First-principles data

* tetragonal zircon BiVO4 (I41/amd): G0W0 from r2SCAN, before the exciton calculated QP gap E_g (G₀W₀, no e–h interaction) 4.15 eV
* β-pentalithium aluminate: G0W0 from r2SCAN, before the exciton calculated QP gap E_g (G₀W₀, no e–h interaction) 8.40 eV
* triclinic Sb₂O(SO₄)(TeO₃) (P1̄): G0W0 from r2SCAN, before the exciton calculated QP gap E_g (G₀W₀, no e–h interaction) 5.55 eV
* orthorhombic RhSn₁₂Ge₂TaO₃₂ (Fmmm): G0W0 from r2SCAN, before the exciton calculated QP gap E_g (G₀W₀, no e–h interaction) 1.99 eV
* cubic Zr₃SnO₈ (P4̄3m): G0W0 from r2SCAN, before the exciton calculated QP gap E_g (G₀W₀, no e–h interaction) 6.07 eV